Calculated properties

compound & system & functional & remark & energy of the heaped or upright form less the flat-lying form [eV] \\
\hline
GaN(101̄0)-supported Zn_6 cluster (bare support) & before reaction with the surface & HSE06+D3(BJ)//r2SCAN+rVV10 & the same calculation in r2SCAN+rVV10 missed its lab check; a larger cell may hold a lower, longer shape & 0.47 \\
Pt_6 on single-layer MoSe₂ & before reaction with the surface & r2SCAN+rVV10 & this method missed its lab check & -1.20 \\